crystal, symmetry, case, method, remark, formation enthalpy [eV]
HfZrN2, P4/mmm, "neutral Hf vacancy, under +1% of biaxial strain in the (001) plane, 32-atom cell, from the pure elements", r2SCAN+rVV10, doubtful, 2.35